DFT results

Q: What does r2SCAN+SOC give for the (0 0 1) face of Mo2Nb (space group I4/mmm) (9.5 Å film)?
A: The density of states N(E) averaged over approximately EF ± 0.2 eV is 1.525 states/eV per atom.

Q: What does MVS give for the (1 0 0) face of AsBaGaRh2 (space group I4mm) (6.3 Å film)?
A: The density of states N(E) averaged over approximately EF ± 0.2 eV is 0.645 states/eV per atom.